Calculated properties

Task: estimate the r2SCAN+rVV10 result for InNb2S4 (R-3m).
Answer: incompressibility 56 GPa

Task: estimate the r2SCAN result for Bi₂BeS₄ (bismuth beryllium sulfide) (P2₁/c).
Answer: ρ 5.42 g/cm^3, energy above the convex hull of competing phases 126 meV per atom and cohesion energy 3.41 eV/atom

Q: What does r2SCAN+rVV10 give for Nd5B4C4S5 (Cmce)?
A: The average volume per atom is 16 Å³ per atom.

Task: estimate the r2SCAN result for intermetallic ZrNb₃In₁₀ (Amm2) (slab: large) (remark: −0.36 eV on another face).
Answer: r²SCAN adsorption energy of H -1.07 eV

Task: estimate the r2SCAN+rVV10 result for MoGa₆Al₇Sb₆As₇N (R3) (remark: the magnetic order is undecided).
Answer: total magnetic moment per atom 0.1 μB/atom

Task: estimate the r2SCAN result for the (001) surface of Mn4Sn3 (Pnma).
Answer: electron work function 4.3 eV

Task: estimate the r2SCAN+rVV10 result for LiGa₄As₃Se₂ (I4̄m2).
Answer: total magnetic moment per atom 0.0 μB/atom

Experimentally, Li2ZrO3 (C2/c) has a density of 4.15 g/cm³.
Q: What does r2SCAN give for Li2ZrO3 (Cmcm)?
A: The ρ is 4.26 g/cm^3, the energy above the convex hull of competing phases is 27 meV per atom and the cohesion energy is 5.83 eV/atom.